Computed values

rubidium hexafluorohafnate(IV) (Rb2HfF6) (P-3m1)
functional: DFT (r2SCAN)
shear modulus: 15 GPa
Young's modulus: 38 GPa

Fe4Al3 (I4/mmm)
functional: DFT (r2SCAN)
shear modulus: 74 GPa
Young's modulus: 190 GPa